Computed values

Fe3B2 [P4/mbm], (1 0 1) face, film thickness 6.3 Å
functional: PET-OMat-S (machine-learned potential)
surface energy: 2.8 J/m²

Mg5ZnGa6 [Immm], (0 0 1) face, film thickness 19.0 Å
functional: hybrid DFT (HSE06)
remark: doubtful: it includes the strain energy of another functional's geometry
surface energy: 0.7 J/m²

CoCuAl3 [R3m], (11-20) face, film thickness 5.5 Å
functional: DFT (PBEsol)
surface energy: 1.4 J/m²

Pb4SnTe5 [I4/mmm], (1 0 0) face, film thickness 9.1 Å
functional: r2SCAN+rVV10
surface energy: 0.4 J/m²

NbMo8 [I4/mmm], (1 1 0) face, film thickness 13.3 Å
functional: r2SCAN+D3(BJ)
surface energy: 3.6 J/m²

CoPt5 [P4/mmm], (1 0 1) face, film thickness 10.6 Å
functional: DFT (r2SCAN)
remark: doubtful: it includes the strain energy of another functional's geometry
surface energy: 1.9 J/m²

Ta5Mo [C2/m], (1 0 0) face, film thickness 19.6 Å
functional: PET-OMat-S (machine-learned potential)
surface energy: 2.6 J/m²

PtGeTe [P2_13], (0 0 1) face, film thickness 15.6 Å
functional: hybrid DFT (HSE06)
remark: doubtful: it includes the strain energy of another functional's geometry
surface energy: 0.8 J/m²

Co2Pd2Ni5 [C2/m], (1 0 0) face, film thickness 20.5 Å
functional: EAM (force field)
surface energy: 2.1 J/m²

MgY3Ir2 [P4/mmm], (1 0 1) face, film thickness 9.9 Å
functional: hybrid DFT (HSE06)
remark: doubtful: it includes the strain energy of another functional's geometry
surface energy: 1.5 J/m²

Ir2BiO6 [P-31m], (11-20) face, film thickness 5.3 Å
functional: hybrid DFT (HSE06)
remark: not the ground state; doubtful: it includes the strain energy of another functional's geometry
surface energy: 1.1 J/m²

Sc2Sb [P4/nmm], (1 0 1) face, film thickness 14.7 Å
functional: hybrid DFT (HSE06)
remark: doubtful: it includes the strain energy of another functional's geometry
surface energy: 1.5 J/m²

MoAl4 [I4/m], (1 0 0) face, film thickness 9.8 Å
functional: hybrid DFT (HSE06)
remark: doubtful: it includes the strain energy of another functional's geometry
surface energy: 1.9 J/m²

Zr10Ga6N [P-31m], (11-20) face, film thickness 8.1 Å
functional: DFT (r2SCAN)
surface energy: 2.0 J/m²

ordered Cd0.5Zn0.5S [Cm], (0 1 0) face, film thickness 5.9 Å
functional: PET-MAD-S 1.6 (machine-learned potential)
surface energy: 0.5 J/m²

Ti2NbCN2 [I4mm], (1 0 0) face, film thickness 7.6 Å
functional: BLYP
remark: doubtful: it includes the strain energy of another functional's geometry
surface energy: 2.5 J/m²

Ba4AgGe [C2/c], (0 0 1) face, film thickness 6.2 Å
functional: DFT (PBEsol)
surface energy: 0.3 J/m²

MgPd6Ag5 [Cmmm], (0 1 0) face, film thickness 12.0 Å
functional: DFT (PBEsol)
surface energy: 1.4 J/m²

Ti2TaSi6 [C222], (001) surface, 19.6 Å film
functional: DFT (r2SCAN)
surface energy: 2.1 J/m²

IrSiTe [P2_1/c], (0 0 1) face, film thickness 5.8 Å
functional: DFT (r2SCAN)
surface energy: 1.1 J/m²

MgCd4Te5 [R3m], (11-20) surface, 9.2 Å film
functional: hybrid DFT (HSE06)
surface energy: 0.3 J/m²

Ti2CuAl3 [P6_3/mmc], (10-10) face, film thickness 13.3 Å
functional: DFT-LDA
remark: doubtful: it includes the strain energy of another functional's geometry
surface energy: 2.0 J/m²

Cs2SnHgBr6 [R-3], (10-10) face, film thickness 9.2 Å
functional: SevenNet-0 (machine-learned potential)
remark: doubtful: the cells may differ in a second way, such as a distortion that only some of them made, so their differences needn't come from the stated change
surface energy: 0.0 J/m²

ordered Hf0.25Zr0.5Ti0.25N [P3m1], (11-20) face, film thickness 4.6 Å
functional: rev-vdW-DF2
remark: doubtful: it includes the strain energy of another functional's geometry
surface energy: 2.8 J/m²

TaPdZn2 [P4/mmm], (1 1 0) face, film thickness 6.1 Å
functional: MS-PBEl
remark: doubtful: it includes the strain energy of another functional's geometry
surface energy: 1.8 J/m²

Sc2SbBi [Pbcm], (0 1 0) face, film thickness 7.2 Å
functional: DFT (PBEsol)
surface energy: 0.9 J/m²

Sc2HfZn6 [P6/mmm], (10-10) face, film thickness 12.9 Å
functional: HISS
remark: doubtful: it includes the strain energy of another functional's geometry
surface energy: 1.6 J/m²

HoTlS2 [R-3m], (11-20) face, film thickness 4.0 Å
functional: DFT (PBEsol)
remark: not the ground state
surface energy: 0.5 J/m²

BaPt [P6_3/mmc], (11-20) face, film thickness 10.0 Å
functional: PET-OMat-S (machine-learned potential)
surface energy: 0.5 J/m²

ordered Mg0.4Hg0.2Zn0.4Te [Imm2], (1 0 0) face, film thickness 8.9 Å
functional: DFT-LDA
remark: doubtful: it includes the strain energy of another functional's geometry
surface energy: 0.4 J/m²

ordered W0.5Mo0.5Ge0.5Si1.5 [Cmcm], (0 1 0) face, film thickness 4.0 Å
functional: MACE-MPA-0 (machine-learned potential)
surface energy: 1.9 J/m²

AuCuSn2 [R-3], (11-20) face, film thickness 11.0 Å
functional: DFT (PBEsol)
surface energy: 0.8 J/m²